DFT results

Within PET-OMat-S (machine-learned potential), a (1 1 0) slab of Ti2RuAu intermetallic [P4/mmm] (6.4 Å thick layer) is found to have a γ_surf of 1.64 J m-2. Bi substituting for Cd (site 5 of 6) in MgCd6Se3Te4 [R3m] (1 in 18) was studied in SevenNet-0 (machine-learned potential), where its ΔE_sub equals 0.89 eV. Within DFT-HSE06, a (10-10) slab of Nb2CoAl3 intermetallic [P63/mmc] (13.3 Å thick layer) is found to have a work function φ of 3.96 eV. RhIr2Te6 (rhodium iridium telluride) [C2/m] was studied in DFT-HSE06, where its density of states within about 0.4 eV of the Fermi energy equals 0.201 states/eV per atom. HfNi4Al3 intermetallic [P4/mmm] was studied in mBEEF, where its density of states within about 0.4 eV of the Fermi energy equals 0.508 states/eV per atom. a pyrite-type FeTe2(0 0 1) slab (6.2 Å thick layer) was studied in DFT-r2SCAN, where its EA equals 4.40 eV. Within vdW-DF3-opt1, As substituting for Ge (next to 1 Ge, 3 Hf and 5 Mo) in Hf2Mo3Ge4 [P21/c] (1 in 16) (remark: doubtful: it includes the strain energy of another functional's geometry) is found to have a ΔE_sub of 0.26 eV. Li_Mg (next to 2 Ir, 5 La, 4 Mg and 1 Rh) in Mg4La2IrRh intermetallic [Amm2] (substitution level 1/12) was studied in DFT-HSE06, where its density of states within about 0.4 eV of the Fermi energy equals 0.519 states/eV per atom. Within SCAN, In_Si (site 4 of 4) in ordered Sn0.4Ge0.2Si0.4 [Imm2] (25% In doping) is found to have a density of states within about 0.4 eV of the Fermi energy of 0.173 states/eV per atom. Within PET-OMat-S (machine-learned potential), Ti5WRu6 [Immm] is found to have an arithmetic mean of the Voigt and Reuss shear moduli of 98.93 GPa, an aggregate Young's modulus Y (VRH) of 257.8 GPa, a polycrystalline Poisson's ratio ν (Hill average) of 0.303, a longitudinal wave velocity of the polycrystalline aggregate of 6.006 km s⁻¹, a shear sound speed (polycrystalline) of 3.194 km s⁻¹ and a θD from the mean sound velocity of 433.8 K. PbCl2F [I4/mmm] was studied in DFT-PBEsol, where its calculated bandgap energy equals 0.45 eV. ZnCdGaNO2 [P21] was studied in DFT-HSE06, where its excess enthalpy over a mechanical mixture of Cmc21 Zn2GaNO2 and Cmc21 Cd2GaNO2 equals 1.926 meV atom⁻¹. Tl2CO3 [C2/m] was studied in DFT-HSE06, where its calculated direct gap Eg,dir equals 4.456 eV. Within DFT-PBEsol, NiCu5Al4 intermetallic [P3m1] is found to have a B0 of 122 GPa. Within DFT-HSE06, the (100) surface of LaCu2GaGe [P4/nmm] (8.4 Å film) is found to have a density of states within about 0.2 eV of the Fermi energy of 0.596 states/eV per atom. Within DFT-PBEsol, a (100) film of Fe5Rh intermetallic (~13 Å thick, outermost Fe replaced by Cu) is found to have a net magnetic moment μ of 1.66 μ_B/atom. Within SCAN+rVV10, GdYSc2O6 [Pmn21] (remark: doubtful: it includes the strain energy of another functional's geometry) is found to have an excess enthalpy over a mechanical mixture of Pnma GdScO3 and Pnma YScO3 of 0.325 meV atom⁻¹. CaBi2S4 [R-3m] was studied in r2SCAN+D3(BJ), where its average volume per atom equals 25.3 Å^3/atom. Br_S (site 5 of 5) in MgZn5S5Te [P3m1] (substitution level 1/15) was studied in r2SCAN+D4, where its calculated largest spacing between adjacent energy levels near the Fermi level equals 0.568 eV and its calculated HOMO-LUMO gap equals 0.000 eV. Within DFT (LDA), Cd4MgZnS6 (cadmium magnesium zinc sulfide) [P1] is found to have an electron effective mass of 0.14 mₑ. A (101) film of Ag2Cu3 intermetallic (slab thickness of about 8 Å) was studied in DFT-r2SCAN, where its calculated bandgap energy equals 0.00 eV. Within DFT-r2SCAN, a (0 0 1) slab of Nb2W intermetallic [I4/mmm] (9.7 Å thick layer) is found to have a γ_surf of 2.65 J m-2. Va_W^{0} in TaWSe4 (tantalum tungsten selenide) [Pmma] (24-atom cell, chemical potentials of the pure elements) was studied in r2SCAN+rVV10, where its formation enthalpy equals 3.46 eV. Va_Pt^{0} (next to 8 Pt and 4 Y) in YCrPt6 intermetallic [P4/mmm] (32-atom cell, chemical potentials of the pure elements) was studied in DFT-r2SCAN, where its formation enthalpy equals 1.08 eV. A (1 0 1) slab of PtIn2 intermetallic [I4/mcm] (4.2 Å thick layer) was studied in DFT-HSE06, where its calculated bandgap energy equals 0.00 eV. The (11-20) surface of KHS [R3m] (12.3 Å film) was studied in mBEEF, where its EA equals 1.51 eV. InAl4As3Sb2 [C2] was studied in DFT-PBEsol (remark: doubtful), where its average ε∞ equals 11.71 and its long-wavelength refractive index n∞ averaged over polarisation directions equals 3.422. A (1 1 0) slab of Ta4GaB (tantalum gallium boride) [P4/mcc] (8.5 Å thick layer) was studied in DFT-HSE06, where its work function φ equals 4.04 eV. La2GdAl3F18 (lanthanum gadolinium aluminum fluoride) [Immm] was studied in HISS, where its calculated bandgap energy equals 10.40 eV. Within DFT-r2SCAN, K2YSbS4 [P2/m] is found to have a lattice constant a of 7.049 angstrom, a lattice parameter b of 4.040 angstrom and a c of 7.660 angstrom. ordered MgAs1.75P0.25 [P1] was studied in vdW-DF-cx, where its hole conductivity effective mass (directional harmonic mean) equals 0.844 mₑ. an Ag5Te2Se(1 1 0) slab [C2/c] (8.7 Å thick layer) was studied in DFT-r2SCAN, where its ionization potential (IP) equals 5.38 eV.